Calculated properties

- amorphous SiO2/predominantly crystalline HfO2 with an oxide layer of 50% boron and 50% radium: r2SCAN with HSE06's opening (remark: a learned potential made the glass) calculated electronic band gap of the slab model 4.749 eV
- amorphous SiO2/largely crystalline HfO2 with an oxide layer of 50% P and 50% U: r2SCAN with HSE06's opening (remark: a learned potential made the glass) calculated electronic band gap of the slab model 2.727 eV
- amorphous SiO2/predominantly crystalline HfO2 with an oxide layer of 75% boron and 25% lutetium: r2SCAN with HSE06's opening (remark: a learned potential made the glass) calculated electronic band gap of the slab model 4.884 eV
- amorphous SiO2/predominantly crystalline HfO2 with an oxide layer of 50% lanthanum and 50% molybdenum: r2SCAN with HSE06's opening (remark: a learned potential made the glass) calculated electronic band gap of the slab model 3.537 eV
- amorphous SiO2/largely crystalline HfO2 with an oxide layer of 75% Sr and 25% V: r2SCAN with HSE06's opening (remark: a learned potential made the glass) calculated electronic band gap of the slab model 3.535 eV
- amorphous SiO2/predominantly crystalline HfO2 with an oxide layer of 75% barium and 25% germanium: r2SCAN with HSE06's opening (remark: a learned potential made the glass) calculated electronic band gap of the slab model 4.597 eV
- amorphous SiO2/largely crystalline HfO2 with an oxide layer of W, at 10.9×10¹⁴ cations/cm²: r2SCAN with HSE06's opening (remark: a learned potential made the glass; this method failed its lab check) calculated electronic band gap of the slab model 3.286 eV
- amorphous SiO2/largely crystalline HfO2 stack with an In–Li oxide layer (50% In, 50% Li) at a total cation areal density of 3.6×10¹⁴ cm⁻²: r2SCAN with HSE06's opening (remark: a learned potential made the glass; this method failed its lab check) calculated electronic band gap of the slab model 4.518 eV